Simulation summary

According to harmonic transition-state theory on RPBE//rev-vdW-DF2, the decomposition CH3OH* → CH3* + OH* at 1.2 PhEt nm⁻² precoverage on Mo(321) (1.67 nm² cell, PhEt: ethylbenzene) (remark: any barrier to entering the layer is left out) has a log10(sr) at 300 °C, with sr the reactive sticking coefficient without blocking by the layer of -9.1.

According to harmonic transition-state theory on RPBE//rev-vdW-DF2, the reaction ScCp3* → ScCp2* + (Cp)* on Al/Sc-terminated Al3Sc(111) precovered with 6.9 H per nm² (slab cell with a surface area of 2.03 nm²) (remark: the surface itself rearranges; the search may have missed a lower arrangement of the layer; any barrier to entering the layer is left out; only an estimate, as no saddle converged; may be too fast, as any rise to the separated fragments isn't counted) has a log10(sr) at 300 °C, with sr the reactive sticking coefficient without blocking by the layer of -12.3.

At the harmonic transition-state theory on r²SCAN+rVV10//rev-vdW-DF2 level, the elementary step Si2H6* → SiH3SiH2* + H* on the Si termination of tetragonal MoSi2(112) at 4.8 nm⁻² Cl precoverage (slab cell with a surface area of 1.24 nm²) (remark: the same calculation in rev-vdW-DF2 missed its lab check on clean surfaces' barriers; the surface itself rearranges; the layer rearranges into a higher form than its reference, and a lower one may exist; any barrier to entering the layer is left out; only an estimate, as no saddle converged) shows a log10(sr) at 300 °C, with sr the reactive sticking coefficient without blocking by the layer of -3.9.

At the harmonic transition-state theory on RPBE//rev-vdW-DF2 level, (CH3)2NNH2* → CH3N(CH2)NH2* + H* on Ru(0001) precovered with 2.9 PF3/nm² (slab cell with a surface area of 1.02 nm²) (remark: any barrier to entering the layer is left out; may be too fast, as any rise to the separated fragments isn't counted) shows a log10(sr) at 300 °C, with sr the reactive sticking coefficient without blocking by the layer of -7.6.

According to harmonic transition-state theory on r²SCAN+rVV10//rev-vdW-DF2, the reaction Rh(acac)3* → Rh(acac)2* + acac* on Rh(111) predosed with 1.3 acac per nm² (1.57 nm² cell, acac: acetylacetonate) (remark: the same calculation in rev-vdW-DF2 missed its lab check on clean surfaces' barriers; the energy of spin polarization is rev-vdW-DF2's; any barrier to entering the layer is left out; DFT didn't follow the whole path; the slab's lower magnetic state isn't used; may be too fast, as any rise to the separated fragments isn't counted; further bonds break past the saddle) has a log10(sr) at 300 °C, with sr the reactive sticking coefficient without blocking by the layer of -4.7.

At the harmonic transition-state theory on r²SCAN+rVV10//rev-vdW-DF2 level, N2H4* dissociation to 2 NH2* on Ir(211) pre-covered with 12.8 F atoms/nm² (slab cell with a surface area of 1.09 nm²) (remark: the same calculation in rev-vdW-DF2 missed its lab check on clean surfaces' barriers; the layer rearranges into a higher form than its reference, and a lower one may exist; any barrier to entering the layer is left out) shows a log10(sr) at 300 °C, with sr the reactive sticking coefficient without blocking by the layer of 0.0.

According to harmonic transition-state theory on optB88-vdW//rev-vdW-DF2, the splitting of surface-bound SiHCl3 into adsorbed SiHCl2 and one chlorine adatom on the silicon-terminated (10-12) face of NbSi2 precovered with 11.7 fluorine atoms per square nanometer (slab cell with a surface area of 1.53 nm²) (remark: the same calculation in rev-vdW-DF2 missed its lab check on clean surfaces' barriers; the layer has a lower arrangement that the search missed; the barrier may be too high, as the path starts above the reactants' lowest state; the surface itself rearranges; counts from the reactant's rearranged layer; the top may be too high, as its layer is in a higher form than the reactant's; may include a further rebuilding of the surface) has a log10(sr) at 300 °C, with sr the reactive sticking coefficient without blocking by the layer of -13.5.

According to harmonic transition-state theory on RPBE//rev-vdW-DF2, the reaction Ni(CO)4* → Ni(CO)3* + CO* on Ni/Si-terminated NiSi(111) precovered with 4.3 I per nm² (1.16 nm² cell) (remark: may be too fast, as any rise to the separated fragments isn't counted) has a log10(sr) at 300 °C, with sr the reactive sticking coefficient without blocking by the layer of -26.8.

At the harmonic transition-state theory on r²SCAN+rVV10//rev-vdW-DF2 level, the reaction Ru(EtCp)2* → Ru(cyclo[C(CHCH3)CHCHCHCH])(EtCp)* + H* on Al-terminated RuAl(100) precovered with 1.9 CH3CH(CH2)CH3 per nm² (1.61 nm² cell) (remark: the same calculation in rev-vdW-DF2 missed its lab check on clean surfaces' barriers; any barrier to entering the layer is left out; may be too fast, as any rise to the separated fragments isn't counted) shows a log10(sr) at 300 °C, with sr the reactive sticking coefficient without blocking by the layer of -5.2.

According to harmonic transition-state theory on optB88-vdW//rev-vdW-DF2, SiH3N(CH3)2* → N(CH3)2* + SiH3* on C54-TiSi2(111) (Si-terminated) with 4.4 CH3CH(CH3)O/nm² preadsorbed (slab cell with a surface area of 1.36 nm²) (remark: the same calculation in rev-vdW-DF2 missed its lab check on clean surfaces' barriers; the layer has a lower arrangement that the search missed; the surface itself rearranges; counts from the reactant's rearranged layer; the top may be too high, as its layer is in a higher form than the reactant's; the search may have missed a lower arrangement of the layer; may be too fast, as any rise to the separated fragments isn't counted) has a log10(sr) at 300 °C, with sr the reactive sticking coefficient without blocking by the layer of -29.7.

At the harmonic transition-state theory on optB88-vdW//rev-vdW-DF2 level, the reaction Pt(CH3)2(CO)2* → Pt(CH3)2(CO)* + CO* on Si-terminated PtSi(011) (axes b < a < c) precovered with 2.5 H per nm² (slab cell with a surface area of 1.58 nm²) (remark: the same calculation in rev-vdW-DF2 missed its lab check on clean surfaces' barriers; only an estimate, as no saddle converged; may be too fast, as any rise to the separated fragments isn't counted) shows a log10(sr) at 300 °C, with sr the reactive sticking coefficient without blocking by the layer of 0.0.

According to harmonic transition-state theory on rev-vdW-DF2, the reaction SiHCl3* → SiHCl2* + Cl* on Si-terminated CoSi2(111) precovered with 9.0 Cl per nm² (slab cell with a surface area of 1.12 nm²) (remark: this method missed its lab check on clean surfaces' barriers; the barrier may be too high, as the path starts above the reactants' lowest state; the saddle has no imaginary mode on a rigid slab; may include a further rebuilding of the surface; the saddle is mainly another motion than the bond's breaking) has a log10(sr) at 300 °C, with sr the reactive sticking coefficient without blocking by the layer of -33.0.

According to harmonic transition-state theory on RPBE//rev-vdW-DF2, the reaction Al(CH3)2Cl* → Al(CH3)Cl* + CH3* on Al-terminated Al3Ta(110) precovered with 8.6 Cl per nm² (1.4 nm² cell) (remark: the layer has a lower arrangement that the search missed; the surface itself rearranges; may include a further rebuilding of the surface; no saddle, and the path may rise further; may be too fast, as any rise to the separated fragments isn't counted) has a log10(sr) at 300 °C, with sr the reactive sticking coefficient without blocking by the layer of -31.5.

According to harmonic transition-state theory on RPBE//rev-vdW-DF2, the reaction Cu(Me-amd)* → Cu* + Me-amd* on Al-terminated θ-CuAl2(001) precovered with 21.9 Cu per nm² (1.46 nm² cell, Me-amd: N,N'-dimethylacetamidinate) (remark: the layer has a lower arrangement that the search missed; the barrier may be too high, as the path starts above the reactants' lowest state; the surface itself rearranges; counts from the reactant's rearranged layer; the top may be too high, as its layer is in a higher form than the reactant's; the layer is metastable; may be too fast, as any rise to the separated fragments isn't counted) has a log10 of the reaction probability per incident gas molecule at 300 °C of 0.0.

According to harmonic transition-state theory on rev-vdW-DF2, the reaction SiH3CH3* → CH3* + SiH3* on Si-terminated TaSi2(10-12) precovered with 6.5 I per nm² (1.53 nm² cell) (remark: this method missed its lab check on clean surfaces' barriers; the barrier may be far too high, as the path may not begin at the reactant's lowest pose; the surface itself rearranges; the search may have missed a lower arrangement of the layer; only an estimate, as no saddle converged) has a log10(sr) at 300 °C, with sr the reactive sticking coefficient without blocking by the layer of -19.3.

At the harmonic transition-state theory on rev-vdW-DF2 level, AlH(CH3)2* → AlH(CH3)* + CH3* on the (110) face of NiAl, Al/Ni-terminated, with 7.5 CH3 nm⁻² preadsorbed (slab cell with a surface area of 0.94 nm²) (remark: this method missed its lab check on clean surfaces' barriers; the barrier may be far too high, as the path may not begin at the reactant's lowest pose; counts from the reactant's rearranged layer; the top may be too high, as its layer is in a higher form than the reactant's) shows a log10(sr) at 300 °C, with sr the reactive sticking coefficient without blocking by the layer of -3.8.

At the harmonic transition-state theory on optB88-vdW//rev-vdW-DF2 level, the reaction Si2H6* → 2 SiH3* on Si-terminated NiSi2(111) precovered with 5.2 CH2CHCH2 per nm² (slab cell with a surface area of 1.15 nm²) (remark: the same calculation in rev-vdW-DF2 missed its lab check on clean surfaces' barriers; the layer has a lower arrangement that the search missed; the surface itself rearranges; counts from the reactant's rearranged layer; the search may have missed a lower arrangement of the layer; no saddle, and the path may rise further) shows a log10(sr) at 300 °C, with sr the reactive sticking coefficient without blocking by the layer of -21.0.

According to harmonic transition-state theory on optB88-vdW//rev-vdW-DF2, the reaction AlH(CH3)2* → AlH(CH3)* + CH3* on Al-terminated γ-TiAl(110) precovered with 8.8 Cl per nm² (slab cell with a surface area of 1.37 nm²) (remark: the same calculation in rev-vdW-DF2 missed its lab check on clean surfaces' barriers; the layer has a lower arrangement that the search missed; the surface itself rearranges; counts from the reactant's rearranged layer; the top may be too high, as its layer is in a higher form than the reactant's; the search may have missed a lower arrangement of the layer; may include a further rebuilding of the surface; the layer is metastable) has a log10(sr) at 300 °C, with sr the reactive sticking coefficient without blocking by the layer of -0.5.

At the harmonic transition-state theory on RPBE//rev-vdW-DF2 level, the reaction SiH3CH3* → SiH2CH3* + H* on Co/Si-terminated CoSi(100) precovered with 6.8 CH3 per nm² (1.17 nm² cell) (remark: the layer rearranges into a higher form than its reference, and a lower one may exist; any barrier to entering the layer is left out) shows a log10(sr) at 300 °C, with sr the reactive sticking coefficient without blocking by the layer of -11.4.